Calculated properties

crystal & system & theory & remark & result \\
\hline
W (110), bare & MoO2Cl2 adsorbed on a full inhibitor layer of bis(dimethylamino)dimethylsilane (bound by SiMe2(NMe2)2 → SiC4H12N* + C2H6N*; 1.3 per nm²), 1.48 nm² cell & transition-state theory on rev-vdW-DF2//r²SCAN+rVV10 & not checked against measurements; with estimated vibrations & activation energy for molecular desorption from the Arrhenius equation at 400 °C 2.79 eV; log10[k_des,mol (s⁻¹)] at 250 °C -8.9; log10[k_des,mol (s⁻¹)] at 400 °C -2.9; log10[k_des,mol (s⁻¹)] at 550 °C 0.9 \\
amorphous Si3N4 with 4.3 NH2 and 4.3 NH per nm² & MoCl5 adsorbed on a full inhibitor layer of CF3COOH (bound by CF3COOH + NH2* → C2O2F3* + NH3; 3.4 per nm²), 1.16 nm² cell & transition-state theory on r²SCAN+rVV10 & not checked against measurements; one patch of a glass that a learned potential made; the slab has a lower form; with estimated vibrations & activation energy for molecular desorption from the Arrhenius equation at 400 °C 0.56 eV; log10 of the desorption prefactor of the molecularly adsorbed species in s⁻¹ at 400 °C 16.5; log10[k_des,mol (s⁻¹)] at 250 °C 11.2; log10[k_des,mol (s⁻¹)] at 400 °C 12.4; log10[k_des,mol (s⁻¹)] at 550 °C 13.1 \\